First-principles data

monoclinic Li2NiZrO4 (space group C2/m)
functional: PW91
volume per atom: 10 Å^3/atom

monoclinic Co2GeSi (space group P2_1/m)
functional: DFT (PBE)
mean bond length between the Co site and its 10 nearest neighbours: 2.551 Å

monoclinic LaLuTa2O8 (space group C2)
functional: DFT-LDA
hole effective mass mh* harmonically averaged over directions: 2.014 mₑ

trigonal InGa3Te4 (space group P3m1)
functional: PBE+D3(BJ)
G_VRH: 16.57 GPa
polycrystalline Young's modulus (Hill): 41.10 GPa
elastic constant C11: 66.66 GPa
elastic constant C12: 19.72 GPa
elastic constant C13: 11.83 GPa

tetragonal Ge2SSe (space group P4/nmm)
functional: PET-MAD-S 1.6 (machine-learned potential)
volume per atom: 22 Å^3/atom

cubic Al3GaP4 (space group P-43m), -0.8% (111) biaxial strain
functional: DFT (PBE)
electron effective mass m*: 0.64 mₑ

trigonal Pd4Au3Ag2Sn3 (space group P-3m1), +2.4% equibiaxial strain in (11-20), other strain components zero
functional: r2SCAN meta-GGA
average DOS within approximately ±0.4 eV of the Fermi level: 0.394 states/eV per atom
strain energy: 13.88 meV per atom
⟨σ∥⟩ (tension positive): 4.972 GPa

InAlO3 (space group R32)
functional: GW (G₀W₀@PBEsol)
calculated minimum vertical band gap: 4.269 eV